First-principles data

At the r2SCAN+rVV10 with HSE06 band edges level, the point defect Te<sub>S</sub> in orthorhombic SnAg<sub>2</sub>TeS<sub>2</sub> (Imm2, No. 44) (defect formation energy minimized over growth conditions) shows a formation energy in the +1 charge state with the Fermi level at the valence band maximum of 0.30 eV and a formation energy in the 0 charge state with the Fermi level at the valence band maximum of 0.04 eV.

At the r2SCAN with HSE06 band edges level, the point defect Sr<sub>Ag</sub> in trigonal ScAgS<sub>2</sub> (P-3m1, No. 164) (defect formation energy minimized over growth conditions) (remark: further charges may be stable) shows a formation energy in the +1 charge state with the Fermi level at the valence band maximum of 0.07 eV and a formation energy in the 0 charge state with the Fermi level at the valence band maximum of 2.00 eV.

According to r2SCAN with HSE06 band edges, the point defect As<sub>N</sub> in α-Si<sub>3</sub>N<sub>4</sub> (P31c, No. 159) (Wyckoff 6c, x = 0.0, y = 0.69, z = 0.04, in the chemical potential limit that most favors the defect) (remark: further charges may be stable) has a formation energy in the -3 charge state with the Fermi level at the valence band maximum of 20.47 eV and a formation energy in the -4 charge state with the Fermi level at the valence band maximum of 26.28 eV.

At the r2SCAN+rVV10 with HSE06 band edges level, the point defect La<sub>Ba</sub> in trigonal Cu<sub>2</sub>BaGeSe<sub>4</sub> (P3<sub>1</sub>21, No. 152) (defect formation energy minimized over growth conditions) shows a formation energy in the +1 charge state with the Fermi level at the valence band maximum of -0.24 eV and a formation energy in the 0 charge state with the Fermi level at the valence band maximum of 1.41 eV.

At the r2SCAN+rVV10 with HSE06 band edges level, the point defect Cl<sub>O</sub> in monoclinic C<sub>2</sub>H<sub>10</sub>As<sub>2</sub>N<sub>2</sub>O<sub>4</sub> (C2/c, No. 15) (at (0.2, 0.1, 0.2), Wyckoff 8f, μ<sub>i</sub> from equilibrium with the crystal's decomposition phases) shows a formation energy in the +1 charge state with the Fermi level at the valence band maximum of 0.10 eV, a formation energy in the 0 charge state with the Fermi level at the valence band maximum of 2.15 eV and a formation energy in the -1 charge state with the Fermi level at the valence band maximum of 4.28 eV.

At the r2SCAN with HSE06 band edges level, the point defect Al<sub>i</sub> in rhombohedral ordered Ga<sub>0.5</sub>Al<sub>1.5</sub>O<sub>3</sub> (R-3, No. 148) (defect formation energy minimized over growth conditions) (remark: further charges may be stable) shows a formation energy in the +3 charge state with the Fermi level at the valence band maximum of -6.60 eV and a formation energy in the +1 charge state with the Fermi level at the valence band maximum of 4.10 eV.

At the r2SCAN with HSE06 band edges level, the point defect Li<sub>Zn</sub> in tetragonal Zn<sub>2</sub>OS (I-42d, No. 122) (defect formation energy minimized over growth conditions) (remark: further charges may be stable) shows a formation energy in the 0 charge state with the Fermi level at the valence band maximum of 1.50 eV and a formation energy in the -1 charge state with the Fermi level at the valence band maximum of 2.12 eV.

According to r2SCAN+rVV10 with HSE06 band edges, the point defect N<sub>Se</sub> in 3R-MoSeS (defect formation energy minimized over growth conditions) has a formation energy in the 0 charge state with the Fermi level at the valence band maximum of 1.48 eV and a formation energy in the -1 charge state with the Fermi level at the valence band maximum of 1.56 eV.

At the r2SCAN+rVV10 with HSE06 band edges level, Ce on Hg's site in MgHg3Se4 (P-43m) (in the growth that favours it most) (remark: further charges may be stable) shows a formation energy in the +2 charge state with the Fermi level at the valence band maximum of 0.55 eV and a formation energy in the +1 charge state with the Fermi level at the valence band maximum of 0.49 eV.

According to r2SCAN with HSE06 band edges, Zr on Tb's site in Tb3CuSnS7 (P63) (in the growth that favours it most) has a formation energy in the +1 charge state with the Fermi level at the valence band maximum of -0.31 eV.

At the r2SCAN with HSE06 band edges level, the point defect P<sub>Si</sub> in tetragonal La<sub>4</sub>Si<sub>2</sub>O<sub>7</sub>S<sub>3</sub> (I4<sub>1</sub>/amd, No. 141) (defect formation energy minimized over growth conditions) (remark: further charges may be stable) shows a formation energy in the +1 charge state with the Fermi level at the valence band maximum of -1.25 eV and a formation energy in the -1 charge state with the Fermi level at the valence band maximum of 4.84 eV.

According to r2SCAN with HSE06 band edges, the point defect F<sub>O</sub> in calcio-olivine (Ca<sub>2</sub>SiO<sub>4</sub>) (Wyckoff 4c, x = 0.04, y = 0.25, z = 0.7, in the chemical potential limit that most favors the defect) has a formation energy in the +1 charge state with the Fermi level at the valence band maximum of -2.69 eV, a formation energy in the 0 charge state with the Fermi level at the valence band maximum of 1.84 eV and a formation energy in the -1 charge state with the Fermi level at the valence band maximum of 6.15 eV.